Se substituting for P in InAlPAs (space group Pmm2) (1 in 8) was studied in PBEsol, where its ΔE_sub equals 0.52 eV. Within PBE+D3, a Se-on-Te substitution in cubic magnesium silver telluride Mg₃Ag₂Te₄ (space group #215) (1 in 16) (remark: doubtful: it includes the strain energy of another functional's geometry) is found to have a ΔE_sub of -0.62 eV.